At the derived from the study of a defect (r2SCAN, against HSE06's band edges), and from the study of self-trapping (r2SCAN, with the carrier's self-interaction removed) level, TiSi$_{5}$O$_{12}$ [C2] shows an energy change on substituting a proton for a hole of -1.74 eV.